DFT results

formula & symmetry & method & mean atomic volume [Å3/atom] \\
\hline
Sr2Zn4AlInSi2 & C2 & PET-MAD-S 1.6 (machine-learned potential) & 20 \\